Simulation summary

According to r²SCAN, Li₆Po₂Se (I4/mmm, no. 139) has a ΔE_f of -1.12 eV/atom.

At the r²SCAN level, Ba₂CrNpS₆ (C2/m, no. 12) shows a ΔE_f of -1.80 eV/atom.

According to r²SCAN, MgCoRh₂C (P4/mmm, no. 123) has a ΔE_f of -0.19 eV/atom.

At the r²SCAN level, MgPd₂Al (Fm-3m, no. 225) shows a ΔE_f of -0.83 eV/atom.

At the r2SCAN+rVV10 level, C₁₉H₁₆BrP (P2₁, no. 4) shows a ΔE_f of 0.01 eV/atom.

According to r²SCAN, Fr₃PdH₅ (P4/mbm, no. 127) has a ΔE_f of -0.28 eV/atom.

According to r²SCAN, Na₂LiCuTe₂ (Ibam, no. 72) has a ΔE_f of -0.88 eV/atom.

At the r²SCAN level, La2PdIn8 (P4/mmm) shows a ΔE_f of -0.58 eV/atom.

At the r²SCAN level, V₂RhPt (P4/mmm, no. 123) shows a ΔE_f of -0.54 eV/atom.

According to r2SCAN+rVV10, CsRb₂YBr₆ (P2₁/c, no. 14) has a ΔE_f of -2.09 eV/atom.

At the r2SCAN+rVV10 level, C14H8CuN4S2 (C2/c) shows a ΔE_f of 0.06 eV/atom.

At the r²SCAN level, ZrPd3 (P63/mmc) shows a ΔE_f of -0.83 eV/atom.